{"compound": "As2O2S", "space_group": "Pmn21", "method": "r2SCAN+rVV10", "volume per atom [Å³ per atom]": 18.6}
{"compound": "Sc2MgTl", "space_group": "Fm-3m", "method": "DFT (PBEsol)", "volume per atom [Å³ per atom]": 21.9}